First-principles data

At the r²SCAN+rVV10 level, a free-standing (011) film of 8 cation layers cut from polar orthorhombic (Pca21) Hf0.5Zr0.5O2 (polar axis c, Hf and Zr in alternate planes, with 1 × (O²⁻ added on the positive face and O²⁻ taken off on the negative face) per 37 Å² cell) (remark: not checked against measurements; the bare film is only metastable; it may have no barrier to the lower form; only metastable) shows an ionization potential change ΔI compared with the bare slab (bulk valence band top to vacuum level, both faces averaged) of 0.25 eV.
At the r²SCAN+rVV10 level, a t-HfO2 (101) slab in vacuum (P42/nmc, 5 cation layers) (indexed on a 3.6 × 3.6 × 5.2 Å cell, with 3 NH3 taken up on each face per 45 Å² cell) (remark: not checked against measurements; the bare film is only metastable; it may have no barrier to the lower form; sensitive to the arrangement of H; only metastable) shows an ionization potential change ΔI compared with the bare slab (bulk valence band top to vacuum level, both faces averaged) of -2.46 eV.
According to r²SCAN+rVV10, free-standing rs-GaN(110) (bulk space group Fm-3m, thickness of 10 cation layers) (2×2 cell, with 5 H2O taken up on each face per 50 Å² cell) (remark: not checked against measurements; the bare film is only metastable; sensitive to the arrangement of H) has an ionization potential change ΔI compared with the bare slab (bulk valence band top to vacuum level, both faces averaged) of -1.78 eV.
At the one-shot HSE06 on r²SCAN+rVV10 orbitals and geometries level, a free-standing (100) film of 6 cation layers cut from body-centred tetragonal (P42/mnm) ZnO (indexed on a 5.5 × 5.5 × 3.3 Å cell, 2×1 cell, with 2 H2O taken up on each face per 36 Å² cell) (remark: not checked against measurements; sensitive to the arrangement of H) shows an ionization potential change ΔI compared with the bare slab (bulk valence band top to vacuum level, both faces averaged) of -0.43 eV.
According to r²SCAN+rVV10, a free-standing (001) film of 6 cation layers cut from θ (C2/m) Al2O3 (indexed on a 11.8 × 2.9 × 5.6 Å cell, 2×1 cell, with 2 HCl taken up on each face per 34 Å² cell) (remark: not checked against measurements; sensitive to the arrangement of H) has an ionization potential change ΔI compared with the bare slab (bulk valence band top to vacuum level, both faces averaged) of -1.85 eV.
At the r²SCAN+rVV10 level, an unsupported 8-cation-layer (011) slab cleaved from ferroelectric o-ZrO2 (Pca21) (polar axis c, 1×2 cell, with 3 × (F⁻ added on the positive face and O replaced by F on the negative face) per 76 Å² cell) (remark: not checked against measurements; the bare film is only metastable; it may have no barrier to the lower form; only metastable) shows an ionization potential change ΔI compared with the bare slab (bulk valence band top to vacuum level, both faces averaged) of 1.06 eV.